Simulation summary

At the r2SCAN level, InGaB4As6 (Cm) shows a volume of 17.0 Å^3/atom.
At the HSE06 level, CsRbAu2O2 (Immm) shows a volume of 26.2 Å^3/atom.
At the PET-MAD-S 1.6 (machine-learned potential) level, Sc6As5Se (C2/m) shows a volume of 20.6 Å^3/atom.
At the SevenNet-0 (machine-learned potential) level, TaPt4 (I4/m) shows a volume of 16.0 Å^3/atom.
At the PBEsol level, BaAsF (Cmcm) shows a volume of 23.2 Å^3/atom.
According to PET-OMat-S (machine-learned potential), Co3RuNi2Ga6 (I4mm) has a volume of 12.5 Å^3/atom.
According to PBEsol, La4Y4SnGe3O2 (Amm2) has a volume of 24.2 Å^3/atom.
According to r2SCAN, CoRu5Ni2Cu6 (Amm2) has a volume of 12.1 Å^3/atom.
At the r2SCAN level, Ti3AuAl2 (Cmmm) shows a volume of 16.1 Å^3/atom.
At the r2SCAN level, La4N2O3 (C2/m) shows a volume of 19.4 Å^3/atom.
According to PBEsol, TiMoSi4 (C2/m) has a volume of 13.9 Å^3/atom.
According to PBEsol, Sr4Mg3Ag (P4/mmm) has a volume of 33.2 Å^3/atom.
At the PBEsol+D3 level, K5H3F2 (C2/m) shows a volume of 20.0 Å^3/atom.
According to r2SCAN, Zr2TiZn3 (P4/mmm) has a volume of 17.3 Å^3/atom.
According to PBEsol, TaV5N10 (Cm) has a volume of 10.8 Å^3/atom.
At the r2SCAN level, CoNiSi2 (P21) shows a volume of 10.8 Å^3/atom.
At the HISS level, Y3Pd2Mg (P4/mmm) shows a volume of 23.8 Å^3/atom.
According to r²SCAN+SOC, TaMo5 (C2/m) has a volume of 16.0 Å^3/atom.
At the PBEsol level, Cd6Te5Se (Cm) shows a volume of 33.2 Å^3/atom.
At the PBEsol level, Hf3Sc3Rh4In6 (Amm2) shows a volume of 19.2 Å^3/atom.
At the PBEsol level, YScGa (Pnma) shows a volume of 22.9 Å^3/atom.
At the HSE06 level, ZnSnSb2 (I-42d) shows a volume of 31.5 Å^3/atom.
According to PBEsol, Cs2PtF6 (P-3m1) has a volume of 18.4 Å^3/atom.
At the r2SCAN level, Zr4ZnSb (P4/mcc) shows a volume of 21.5 Å^3/atom.